## orthorhombic ordered InP0.75As0.25 (space group Amm2), neutral missing As atom (VAs), 32-site supercell, all Δμ = 0 relative to the elemental phases
PET-MAD-S 1.6 (machine-learned potential) results
formation enthalpy: 2.5 eV

## Ti2CN (space group R-3m), neutral Ti vacancy, 28-atom cell, from the pure elements
PET-OMAD-S (machine-learned potential) results
formation enthalpy: 6.3 eV

## trigonal Ga4N3P (space group P3m1), neutral missing Ga atom (VGa) (site 2 of 4), 32-site supercell, all Δμ = 0 relative to the elemental phases
PET-OMat-S (machine-learned potential) results
formation enthalpy: 0.8 eV

## fcc Cu, neutral O in an interstitial position (O_i), 27-site supercell, all Δμ = 0 relative to the elemental phases
SevenNet-l3i5 (machine-learned potential) results
formation enthalpy: 0.3 eV

## ScRh3B (space group Pm-3m), neutral Sc-on-Rh antisite, 40-atom cell, from the pure elements
GGA-PBE results
formation enthalpy: 0.4 eV

## trigonal MoSi3C4 (space group P3m1), neutral missing C atom (VC) (site 3 of 4), 32-site supercell, all Δμ = 0 relative to the elemental phases
GGA-PBEsol results
formation enthalpy: 1.4 eV

## rhombohedral BiAgAsI (space group R3m), neutral missing As atom (VAs), 28-site supercell, all Δμ = 0 relative to the elemental phases
PET-OMAD-S+D3(BJ) (machine-learned potential) results
formation enthalpy: 0.4 eV

## trigonal K2Sb2HfS6 (space group P-3), neutral Sb self-interstitial (Sb_i), 33-site supercell, all Δμ = 0 relative to the elemental phases
GGA-PBEsol results
remark: doubtful
formation enthalpy: 2.1 eV